Calculated properties

Within PET-OMat-S+D3(BJ) (machine-learned potential), Y₂Zr₂O₇ in Fd3̄m (-2.4% biaxial (001) strain at constant perpendicular cell length) is found to have an energy relative to the unstrained cell of 19.86 meV/atom and a mean in-plane stress, positive in tension of -10.75 GPa.

Ge2SbGaTe5 in P3m1 (+2% biaxial strain in the (0001) plane) was studied in rev-vdW-DF2, where its energy relative to the unstrained cell equals 4.242 meV/atom and its mean in-plane stress, positive in tension equals 1.202 GPa.